First-principles data

Compound	Method	Result
Σ11(113) grain boundary in gold with co-segregated hafnium and oxygen	VASP (PBEsol)	boundary energy -0.850 J/m²; work of separation 1.73 J/m²; boundary expansion 0.930 Å
Σ = 5 (310) CSL boundary in Ir with Be and Zr segregants	DFT-PBE	boundary energy -0.532 J/m²; work of separation 5.05 J/m²; segregation energy of the least bound solute -1.18 eV; boundary expansion 1.27 Å
Hf-segregated Σ11 (113) Au GB	VASP (PBEsol)	boundary energy 0.152 J/m²; work of separation 2.36 J/m²; segregation energy of the least bound solute -0.021 eV; boundary expansion 0.513 Å
Σ = 5 (310) CSL boundary in W with B and Be segregants	DFT-PBE	boundary energy -1.26 J/m²; embrittling potency -0.626 eV per solute; segregation energy of the least bound solute -2.52 eV; boundary expansion 0.504 Å
Σ = 5 (210) CSL boundary in Al with H and Sc segregants	DFT-PBE	boundary energy 0.044 J/m²; segregation energy -0.561 eV per solute; segregation energy of the least bound solute -0.606 eV; boundary expansion 1.09 Å
Ni Σ5(100) twist with Ta	DFT-PBE	boundary energy 0.776 J/m²; segregation energy -0.588 eV per solute; embrittling potency -0.304 eV per solute; segregation energy of the least bound solute -0.588 eV
Ta Σ5(310) with two B	DFT-PBE	boundary energy -1.09 J/m²; work of separation 5.08 J/m²; embrittling potency -1.74 eV per solute; segregation energy of the least bound solute -2.74 eV
Σ = 5 (210) CSL boundary in Ag with B and Be segregants	DFT-PBE	boundary energy -0.094 J/m²; work of separation 1.46 J/m²; segregation energy of the least bound solute -0.634 eV; boundary expansion 0.646 Å
Σ7(21-30) titanium bicrystal with both F and Y at the interface	VASP (PBEsol)	boundary energy -0.307 J/m²; segregation energy -0.938 eV per solute; boundary expansion 1.05 Å
Σ = 5 (310) CSL boundary in Fe with B and Y segregants	our DFT code (PBE)	boundary energy -1.26 J/m²; segregation energy -2.21 eV per solute; boundary expansion 1.25 Å
Bi-doped Au Σ5(310) GB (2 dopant atoms)	VASP (PBEsol)	boundary energy -0.453 J/m²; work of separation 1.12 J/m²; boundary expansion 2.13 Å
Σ = 5 (210) CSL boundary in Ta with B and Be segregants	DFT-PBE	boundary energy -0.973 J/m²; embrittling potency -0.811 eV per solute; segregation energy of the least bound solute -1.21 eV; boundary expansion 0.836 Å